DFT results

the second intermediate in the aqueous cleavage of the Si-O bond of Si(OSiH3)(OH)F-OSiH3 (a cluster model of SiO2) by water (3 further explicit waters, in pure water, associative path; at this point: adduct) was studied in B3LYP-D4/C-PCM, where its Si-O distance (bond to the leaving group) equals 1.851 Å.
the intermediate in the aqueous cleavage of the Si-O bond of Si(CH3)2(OH)-OSiH3 (a cluster model of a low-k organosilicate) by acid hydrolysis with H3O⁺ (3 further explicit waters, etchant at 1 mol/L, associative path; at this point: adduct) was studied in B3LYP-D4/C-PCM, where its Si-O distance (bond to the leaving group) equals 1.937 Å.
Within B3LYP-D4/C-PCM, the second intermediate in the aqueous cleavage of the Si-O bond of Si(OH)-O at a corner of the prism Si6O9, on the edge between its two triangles, whose other corners bear H (a cluster model of SiO2) by HF (3 further explicit waters, etchant at 1 mol/L, associative path; at this point: adduct) is found to have a Si-O distance (bond to the leaving group) of 2.000 Å, a Si-F distance (new bond) of 1.686 Å and an angle between the new bond and the bond to the leaving group of 176 degrees.
Within ωB97X-D3(BJ), gaseous Si(OEt)⁺ (singlet, cation of: ethoxosilicon) is found to have a Si-O distance of 1.531 Å.
the third transition state in the aqueous cleavage of the Si-O bond of Si(OH)2F-OSiH3 (a cluster model of SiO2) by acid hydrolysis with H3O⁺ (4 further explicit waters, etchant at 1 mol/L, associative path; at this point: H transfer) was studied in B3LYP-D4/C-PCM, where its Si-O distance (bond to the leaving group) equals 1.821 Å and its magnitude of the imaginary frequency equals 568 cm-1.
the third transition state in the aqueous cleavage of the Si-O bond of Si(OSiH3)F2-OSiH3 (a cluster model of SiO2) by water (helped by F⁻) (3 further explicit waters, etchant at 1 mol/L, associative path; at this point: Si-O breaks and H transfer) was studied in B3LYP-D4/C-PCM, where its Si-O distance (bond to the leaving group) equals 2.302 Å and its magnitude of the imaginary frequency equals 143 cm-1.
Within B3LYP-D4/C-PCM, the second transition state in the aqueous cleavage of the Si-O bond of Si(CH3)(OH)2-OSiH3 (a cluster model of a low-k organosilicate) by NH2O⁻ (3 further explicit waters, etchant at 1 mol/L, associative path; at this point: Si-O breaks) is found to have a Si-O distance (bond to the leaving group) of 2.331 Å and a magnitude of the imaginary frequency of 164 cm-1.
Within B3LYP-D4/C-PCM, the second intermediate in the aqueous cleavage of the Si-O bond of Si(OH)3-OSiH3 (a cluster model of SiO2) by water (helped by acetic acid) (3 further explicit waters, etchant at 1 mol/L, associative path; at this point: adduct) is found to have a Si-O distance (bond to the leaving group) of 1.774 Å.
the second transition state in the aqueous cleavage of the Si-O bond of Si(OH)3-OB(OH)3⁻ (a cluster model of borosilicate glass) by F⁻ (3 further explicit waters, etchant at 1 mol/L, associative path; at this point: H transfer) was studied in B3LYP-D4/C-PCM (remark: continuum solvation is poor at so high a charge), where its Si-O distance (bond to the leaving group) equals 1.862 Å and its magnitude of the imaginary frequency equals 368 cm-1.
Within B3LYP-D4/C-PCM, the second transition state in the aqueous cleavage of the Si-O bond of Si(OH)2-O in the ring Si(OH)2O(Si(OH)2O) (a cluster model of strained SiO2) by HF with H3O⁺ (3 further explicit waters, etchant at 1 mol/L, its parts already together, associative path; at this point: Si-O breaks and 3 H transfers) (remark: a structure keeps a stray imaginary mode) is found to have a Si-O distance (bond to the leaving group) of 2.001 Å and a magnitude of the imaginary frequency of 491 cm-1.
the second intermediate in the aqueous cleavage of the Si-O bond of Si(OSiH3)2(OH)-OSiH3 (a cluster model of SiO2) by water (helped by NH4⁺) (3 further explicit waters, etchant at 1 mol/L, associative path; at this point: adduct) was studied in B3LYP-D4/C-PCM, where its Si-O distance (bond to the leaving group) equals 2.006 Å.
the third transition state in the aqueous cleavage of the Si-O bond of Si(OH)3-OAl(OH)2(H2O) (a cluster model of a silicate of Al) by HF2⁻ (3 further explicit waters, etchant at 1 mol/L, associative path; at this point: Si-O breaks) was studied in B3LYP-D4/C-PCM, where its Si-O distance (bond to the leaving group) equals 2.254 Å and its magnitude of the imaginary frequency equals 126 cm-1.
the second intermediate in the aqueous cleavage of the Si-O bond of Si(CH2SiH3)(OH)2-OSiH3 (a cluster model of a low-k film or a silane's monolayer) by HF2⁻ (3 further explicit waters, etchant at 1 mol/L, associative path; at this point: adduct) was studied in B3LYP-D4/C-PCM, where its Si-O distance (bond to the leaving group) equals 1.766 Å, its Si-F distance (new bond) equals 1.817 Å and its angle between the new bond and the bond to the leaving group equals 176 degrees.
Within B3LYP-D4/C-PCM, the first transition state in the aqueous cleavage of the Si-O bond of Si(OH)3-OH by H2PO4⁻ (3 further explicit waters, etchant at 1 mol/L, associative path; at this point: Si-O forms and H transfer) is found to have a Si-O distance (bond to the leaving group) of 1.735 Å, a magnitude of the imaginary frequency of 691 cm-1, a Si-O distance (forming bond) of 1.909 Å and an angle between the forming bond and the bond to the leaving group of 86 degrees.
the first intermediate in the aqueous cleavage of the Si-O bond of Si(OSiH3)(OH)2-OSiH3 (a cluster model of SiO2) by water (helped by HF) (3 further explicit waters, etchant at 1 mol/L, associative path; at this point: adduct) was studied in B3LYP-D4/C-PCM, where its Si-O distance (bond to the leaving group) equals 1.713 Å.
Within B3LYP-D4/C-PCM, the second intermediate in the aqueous cleavage of the Si-O bond of Si(NH2)(OH)2-OSiH3 (a cluster model of silicon oxynitride) by HF2⁻ (3 further explicit waters, etchant at 1 mol/L, associative path; at this point: adduct) is found to have a Si-O distance (bond to the leaving group) of 1.743 Å.
Within B3LYP-D4/C-PCM, the first transition state in the aqueous cleavage of the Si-O bond of Si(OH)3-OSi(OH)3 (a cluster model of SiO2) by acid hydrolysis with H3O⁺ (4 further explicit waters, etchant at 1 mol/L, associative path; at this point: Si-O forms) is found to have a Si-O distance (bond to the leaving group) of 1.625 Å, a magnitude of the imaginary frequency of 174 cm-1, a Si-O distance (forming bond) of 2.294 Å and an angle between the forming bond and the bond to the leaving group of 84 degrees.
Within B3LYP-D4/C-PCM, the first transition state in the aqueous cleavage of the Si-O bond of Si(OSiH3)2(CH3)-OSiH3 (a cluster model of a low-k organosilicate) by water (3 further explicit waters, in pure water, associative path; at this point: Si-O forms and 2 H transfers) is found to have a Si-O distance (bond to the leaving group) of 1.685 Å, a magnitude of the imaginary frequency of 277 cm-1, a Si-O distance (forming bond) of 1.843 Å and an angle between the forming bond and the bond to the leaving group of 85 degrees.
TS2 for HF-assisted Si–O hydrolysis of Si(OH)2F-OSiH3 (SiO2 cluster model) in water (3 further explicit waters, etchant at 1 mol/L, associative path; at this point: H transfer) was studied in B3LYP-D4/C-PCM, where its Si-O distance (bond to the leaving group) equals 1.837 Å and its magnitude of the imaginary frequency equals 342 cm-1.
the fourth transition state in the aqueous cleavage of the Si-O bond of SiF3-OSi(OH)2F (a cluster model of SiO2) by HF with H3O⁺ (3 further explicit waters, etchant at 1 mol/L, its parts already together, associative path; at this point: Si-O breaks) was studied in B3LYP-D4/C-PCM, where its Si-O distance (bond to the leaving group) equals 2.979 Å and its magnitude of the imaginary frequency equals 52 cm-1.
the second intermediate in the aqueous cleavage of the Si-O bond of SiF3-OH by water (3 further explicit waters, in pure water, associative path; at this point: adduct) was studied in B3LYP-D4/C-PCM, where its Si-O distance (bond to the leaving group) equals 1.674 Å.
the first-formed intermediate in the aqueous reaction of HF with the SiO2 model cluster SiF3-OSi(OH)3 that cleaves the silicon–oxygen bond (3 further explicit waters, etchant at 1 mol/L, associative path; at this point: adduct) was studied in B3LYP-D4/C-PCM, where its Si-O distance (bond to the leaving group) equals 1.649 Å.
the third intermediate in the aqueous cleavage of the Si-O bond of Si(OH)3-OH by HF with HCl (3 further explicit waters, etchant at 1 mol/L, its parts already together, associative path; at this point: adduct) was studied in B3LYP-D4/C-PCM, where its Si-O distance (bond to the leaving group) equals 1.991 Å, its Si-F distance (new bond) equals 1.672 Å and its angle between the new bond and the bond to the leaving group equals 178 degrees.
the first transition state in the aqueous cleavage of the Si-O bond of SiF3-OSi(OH)3 (a cluster model of SiO2) by water (helped by ethylenediamine) (3 further explicit waters, etchant at 1 mol/L, associative path; at this point: Si-O forms) was studied in B3LYP-D4/C-PCM, where its Si-O distance (bond to the leaving group) equals 1.579 Å, its magnitude of the imaginary frequency equals 52 cm-1, its Si-O distance (forming bond) equals 2.607 Å and its angle between the forming bond and the bond to the leaving group equals 79 degrees.